First-principles data

OSG (SiCOH) with two methyl groups per three Si atoms (modeled as Si27C18O45H54), one He atom | r2SCAN on r2SCAN+rVV10 geometries (remark: not checked against measurements; the glass is a bond-switching model; in some cells the gas only turns or shifts at the saddle, or a lower path may be missing, or what the saddle joins is unconfirmed, or the barrier is only a lower bound for its path) | median permeation barrier over 5 cells (highest point on the lowest-barrier path through the glass, relative to the free gas): 0.12 eV | median of E_TS − E_min for diffusion over 5 cells (TS: highest point of the easiest path through the glass, min: lowest-energy site): 0.12 eV